amorphous InGaZnO<sub>4</sub> surface with 6.9 OH groups per nm², band of the antisymmetric C-H stretch of CH3 bonded to C (mixed with the antisymmetric C-H stretch of CH2 bonded to C and Zn; 3 modes per cell) at the reacting site after the step O-H* + ZnEt2 → O-ZnEt* + C2H6, 1.2 nm² cell; rev-vdW-DF2 (remark: one small patch, and a learned potential made the glass; the product may have lower forms); bond length averaged over the stretching bonds: 1.103 Å
AlN(10-10) fully covered with Al–NH<sub>2</sub> and N–H groups (one adsorbate per top-layer Al or N), band of the Al-N stretch of NH2 bonded to Al and Hf (one mode per cell) at the reacting site before the step N-H* + N-Hf(NH2)3* → (N)2Hf(NH2)2* + NH3 (earlier: HfCl4 binds at N-H and loses Cl as HCl, then NH3 replaces the grafted group's Cl with NH2, releasing HCl (three times)), 0.9 nm² cell; PBEsol (remark: another conformer than in r2SCAN+rVV10); bond length averaged over the stretching bonds: 1.882 Å
β-Si<sub>3</sub>N<sub>4</sub>(0001) with 6.0 NH<sub>2</sub>/nm² and 6.0 NH/nm², band of the Si-N stretch of NH2 bonded to Hf and Si (4 modes per cell) at the reacting site after the step N-H* + Hf(OMe)4 → N-Hf(OMe)3* + MeOH, 1.5 nm² cell; rev-vdW-DF2 (remark: the product may have lower forms); bond length averaged over the stretching bonds: 1.761 Å
hydroxylated TiO<sub>2</sub> (anatase) (001), terminal OH density 4.7/nm², band of the Ti-O stretch of OH bonded to Ti (the lower in wavenumber of 2 such; 3 modes per cell), 1.3 nm² cell; PBEsol (remark: the real surface's full reconstruction is left out); bond length averaged over the stretching bonds: 1.847 Å
hydroxylated bixbyite In2O3(111), with 3.4 bridging OH per nm², band of the antisymmetric Hf-Cl stretch of Cl bonded to Hf (mixed with the antisymmetric In-O stretch of O bonded to Hf and three In; the higher in wavenumber of 2 such; one mode per cell) at the reacting site after the step O-H* + HfCl4 → O-HfCl3* + HCl, 1.8 nm² cell; PBEsol (remark: the product may have lower forms); bond length averaged over the stretching bonds: 2.344 Å
hydroxylated (101) face of α-cristobalite SiO<sub>2</sub> with 4.9 OH nm⁻² present as single silanols, band of the Hf-O stretch of OH bonded to Hf (mixed with the bend of OH bonded to Hf; the lower in wavenumber of 2 such; 2 modes per cell) at the reacting site before the step Hf-O-H* + ZrCl4 → Hf-O-ZrCl3* + HCl (earlier: HfCl4 binds at O-H and loses Cl as HCl, then H2O replaces the grafted group's Cl with OH, releasing HCl (three times)), 1.6 nm² cell; r2SCAN+rVV10; bond length averaged over the stretching bonds: 2.016 Å; Cartesian force constant of the bonded pair projected onto the bond axis: 15.1 eV/Å²; relative weight of the specified vibration in the band: 61 %
hydroxylated α-Al<sub>2</sub>O<sub>3</sub>(0001) with a bridging OH density of 15.3 nm⁻², band of the antisymmetric Ru-C stretch of C bonded to O and Ru (mixed with the skeletal bend at Ru bonded to six C and O; rock of CH3 bonded to C; the lower in wavenumber of 2 such; one mode per cell) at the reacting site after the step Ru(dmbd)(CO)3 → Ru(dmbd)(CO)2* + CO (dmbd = 2,3-dimethylbutadiene), 1.4 nm² cell; r2SCAN+rVV10 (remark: the product may have lower forms); bond length averaged over the stretching bonds: 1.877 Å; Cartesian force constant of the bonded pair projected onto the bond axis: 11.3 eV/Å²; relative weight of the specified vibration in the band: 24 %
Si(100)-(2×1) with coadsorbed OH and H (one pair per dimer, all OH along one edge of the dimer row), band of the symmetric Si-C stretch of CH3 bonded to Si (mixed with the symmetric Si-O stretch of O bonded to two Si; one mode per cell) at the reacting site after the step O-H* + SiMe3(NMe2) → O-SiMe3* + HNMe2, 1.2 nm² cell; PBEsol (remark: the product may have lower forms); bond length averaged over the stretching bonds: 1.866 Å
4H-SiC(0001) slab with one OH adsorbed on every first-layer Si atom, band of the Si-O stretch of OH bonded to Hf and Si (2 modes per cell) at the reacting site after the step O-H* + HfCl4 → O-HfCl3* + HCl, 1.0 nm² cell; r2SCAN+rVV10 (remark: an idealized termination; the product may have lower forms); bond length averaged over the stretching bonds: 1.698 Å; Cartesian force constant of the bonded pair projected onto the bond axis: 17.0 eV/Å²
adsorbate-free (-111) face of monoclinic-phase HfO<sub>2</sub>, band of the antisymmetric Hf-O stretch of O bonded to three Hf and Mo (one mode per cell) at the reacting site after the step MoCl5 → MoCl4* + Cl*, 1.3 nm² cell; rev-vdW-DF2 (remark: the product may have lower forms); bond length averaged over the stretching bonds: 2.136 Å
adsorbate-free Mo(110), band of the C-H stretch of CH3 bonded to three Mo (the higher in wavenumber of 2 such; one mode per cell) at the reacting site after the step Pt(MeCp)Me3 → Pt(MeCp)Me2* + Me*, 1.1 nm² cell; PBEsol (remark: other bonds also changed, which the equation doesn't show; the product may have lower forms); bond length averaged over the stretching bonds: 1.122 Å
Ru(0001), with a quarter layer of O in hcp hollows (2×2), band of the C-C stretch of CH bonded to two C and Ru (mixed with the bend of CH bonded to two C and Ru; skeletal bend at Ru bonded to two C and 9 Ru; the 4th highest in wavenumber of 4 such; one mode per cell) at the reacting site after the step RuCp2 → Ru(C5H5)* + C5H5*, 1.0 nm² cell; PBEsol (remark: the product may have lower forms); bond length averaged over the stretching bonds: 1.462 Å
TiN(111), with a full layer of F in the places of the next N, band of the symmetric Ti-F stretch of F bonded to three Ti (the higher in wavenumber of 2 such; one mode per cell), 0.9 nm² cell; PBEsol (remark: an idealized termination); bond length averaged over the stretching bonds: 2.132 Å
hydroxylated MgO(111), with 13.1 bridging OH per nm², band of the O-H stretch of OH bonded to three Mg (2 modes per cell) at the reacting site after the step O-H* + Hf(NMe2)4 → O-Hf(NMe2)3* + HNMe2, 0.9 nm² cell; rev-vdW-DF2 (remark: the product may have lower forms); bond length averaged over the stretching bonds: 0.967 Å
hydroxylated hexagonal La<sub>2</sub>O<sub>3</sub>(0001) surface with 10.0 OH/nm², band of the antisymmetric La-O stretch of O bonded to Hf and three La (mixed with the Hf-O stretch of OH bonded to Hf and two La; skeletal bend at La bonded to eight O; one mode per cell) at the reacting site before the step O-HfCl3* + H2O → O-HfCl2(OH)* + HCl (earlier: HfCl4 binds at O-H and loses Cl as HCl), 1.2 nm² cell; r2SCAN+rVV10 (remark: one of several forms of this termination); bond length averaged over the stretching bonds: 2.490 Å; Cartesian force constant of the bonded pair projected onto the bond axis: 1.1 eV/Å²; relative weight of the specified vibration in the band: 27 %
adsorbate-free Rh(111), band of the antisymmetric Ti-Cl stretch of Cl bonded to Rh and Ti (one mode per cell) at the reacting site after the step TiCl3* → TiCl2* + Cl* (earlier: TiCl4 dissociates at its bond to Cl), 1.0 nm² cell; PBEsol (remark: the product may have lower forms); bond length averaged over the stretching bonds: 2.311 Å
bare (10-10) surface of wurtzite ZnO, band of the antisymmetric Zn-O stretch of O bonded to Mo and three Zn (the lower in wavenumber of 2 such; one mode per cell) at the reacting site after the step MoO2Cl2 → MoO2Cl* + Cl*, 1.3 nm² cell; r2SCAN+rVV10 (remark: the product may have lower forms); bond length averaged over the stretching bonds: 2.081 Å; Cartesian force constant of the bonded pair projected onto the bond axis: 1.7 eV/Å²
adsorbate-free Ir(111), band of the C-C stretch of CH3 bonded to C (mixed with the antisymmetric deformation of CH3 bonded to C; one mode per cell) at the reacting site after the step Pt(MeCp)Me3 → Pt(MeCp)Me2* + Me*, 1.0 nm² cell; PBEsol (remark: other bonds also changed, which the equation doesn't show; the product may have lower forms); bond length averaged over the stretching bonds: 1.466 Å
adsorbate-free Al(111), band of the Mo-Cl stretch of Cl bonded to Mo (one mode per cell) at the reacting site after the step MoO2Cl2 → MoOCl2* + O*, 1.1 nm² cell; rev-vdW-DF2 (remark: the product may have lower forms); bond length averaged over the stretching bonds: 2.390 Å